First-principles data

## sapphire (Al$_2$O$_3$), nearest-neighbor v$_\text{O}$–F$_\text{O}$ pair, μ$_{tot}$(q = +3) = 0 μB, μ$_{tot}$(q = +2) = 1 μB, q = +3 in a metastable atomic configuration
r²SCAN results
remark: the pair isn't bound at some charges
configuration-coordinate difference ΔQ between the q = +3 and q = +2 equilibrium geometries: 1.86 amu^½ Å
max. atomic displacement, +3/+2: 0.20 Å

## aluminum nitride AlN, Mn$_\text{Al}$, charge 0, spin 2, about C3v symmetry, nucleus: Al with 4 N at 1.86 to 1.90 Å, 3.13 Å from the atom with the most spin, mean of 6 alike
DD-PBE0 on HSE06 geometries results
²⁷Al nuclear quadrupole coupling constant (NQCC): 2.35 MHz
∫(ρ↑ − ρ↓) dV over the atom's Voronoi cell: 0.012 electrons

## dissociation of adsorbed Si$_2$H$_6$ into 2 adsorbed SiH$_3$ on the Si-terminated NbSi$_2$(10$\bar{1}$2) surface precovered with 9.1 Cl per nm², A = 1.53 nm²
harmonic transition-state theory on r2SCAN+rVV10//rev-vdW-DF2 results
remark: the same calculation in rev-vdW-DF2 missed its lab check on clean surfaces' barriers; the surface itself rearranges; the layer rearranges into a lower form than its reference; an adsorbed state may be short-lived; it may split as it lands; the layer has a lower arrangement that the search missed; counts from the reactant's rearranged layer; the top may be too high, as its layer is in a higher form than the reactant's; the search may have missed a lower arrangement of the layer; may include a further rebuilding of the surface; getting through the layer probably has a higher barrier; only an estimate, as no saddle converged
log10 of the rate constant of the forward reaction in s⁻¹ at 200 °C: -8.0
log10 of the rate constant of the forward reaction in s⁻¹ at 300 °C: -5.0
log10 of the rate constant of the forward reaction in s⁻¹ at 400 °C: -2.8

## surface reaction SiHCl$_3$(a) → SiHCl$_2$(a) + Cl(a) on the Si termination of Mo$_3$Si(110) in the presence of 8.9 preadsorbed Si atoms per nm², A = 1.35 nm²
optB88-vdW//rev-vdW-DF2 results
remark: not checked against measurements
surface reaction energy ΔE, each adsorbate in its own cell: -0.78 eV